According to GGA-PBEsol, amorphous W72N18O10 (melt-quenched) (remark: a learned potential made the glass) has a minimum O–O interatomic distance of 2.33 angstrom, a shortest O–N nearest-neighbor distance of 2.37 angstrom, a shortest O–W nearest-neighbor distance of 1.88 angstrom, a minimum N–N interatomic distance of 2.38 angstrom, a shortest N–W nearest-neighbor distance of 1.87 angstrom and a minimum W–W interatomic distance of 2.42 angstrom.